We ran DFT-r2SCAN on Sc2CoRh in P4/mmm and found that its lightness (L*) is 73, its CIELAB a* (+ red, − green) is 3, its color parameter b* is 2 and its metric chroma C*ab is 3.
We ran DFT-r2SCAN on CaMgAg4Ga2 in No. 166 and found that its lightness (L*) is 85, its CIELAB a* (+ red, − green) is 1, its color parameter b* is 12 and its metric chroma C*ab is 12.